formula	symmetry	system	method	surface energy [J m⁻²]
CdSSeZn	R3m	(11-20) surface plane, 8.2 Å thin film	MACE-MPA-0 (machine-learned potential)	0.2
WTiO4 (tungsten titanium oxide)	I-4m2	(100) surface plane, 7.8 Å thin film	PBEsol	1.0